Calculated properties

Calculations on L10 PdAu with SCAN (remark: doubtful: the average over energy may be far from the value at the Fermi level itself, and can even change the other way) yield a density of states within about 0.4 eV of the Fermi level of 0.682 states/eV per atom. With r2SCAN+rVV10, we obtain for RuCo2NiSi8 [Pmmm] a density of states within about 0.4 eV of the Fermi level of 0.307 states/eV per atom. With SCAN, we obtain for Zr$_2$Mo$_5$CrN$_8$ [#10] (at 6 GPa) a density of states within about 0.4 eV of the Fermi level of 0.434 states/eV per atom. Calculations on NbTi$_3$O$_8$ [#10] with DFT-r2SCAN (remark: doubtful) yield a density of states within about 0.4 eV of the Fermi level of 0.332 states/eV per atom. Calculations on Mo2CoNiSi8 [P2/m] (at 8 GPa) with DFT (LDA) yield a density of states within about 0.4 eV of the Fermi level of 0.318 states/eV per atom. With DFT-PBE, we obtain for FeNi$_2$O$_4$ [#227] (+1.6% biaxial strain in the (001) plane, other dimensions held) (remark: doubtful) a density of states within about 0.4 eV of the Fermi level of 0.854 states/eV per atom, an energy relative to the unstrained cell of 6.186 meV/atom and a mean in-plane stress, positive in tension of 6.519 GPa. Calculations on Ta2NbN3 [P-3m1] with DFT-PBE yield a density of states within about 0.4 eV of the Fermi level of 0.270 states/eV per atom. Calculations on PbSi$_5$C$_5$Sn [#156] (-0.8% biaxial strain in the (0001) plane) with rev-vdW-DF2 yield a density of states within about 0.4 eV of the Fermi level of 0.128 states/eV per atom, an energy relative to the unstrained cell of 2.484 meV/atom and a mean in-plane stress, positive in tension of -3.628 GPa. Calculations on Ba$_3$Fe$_2$O$_5$Te [#123] with r2SCAN+rVV10 yield a density of states within about 0.4 eV of the Fermi level of 0.306 states/eV per atom, a spin polarisation near the Fermi level of -48.58 % and a largest spin moment on one atom of 3.873 μB. Calculations on Ba$_4$BiAs [#63] (+0.75% biaxial strain in the (100) plane) with DFT-PBE yield a density of states within about 0.4 eV of the Fermi level of 0.611 states/eV per atom, an energy relative to the unstrained cell of 0.713 meV/atom and a mean in-plane stress, positive in tension of 0.436 GPa. With DFT-PBEsol, we obtain for CoAsO$_3$ [#161] (remark: doubtful: the average over energy may be far from the value at the Fermi level itself, and can even change the other way) a density of states within about 0.4 eV of the Fermi level of 0.432 states/eV per atom. With DFT-r2SCAN, we obtain for TiVC$_2$ [#166] a density of states within about 0.4 eV of the Fermi level of 0.403 states/eV per atom.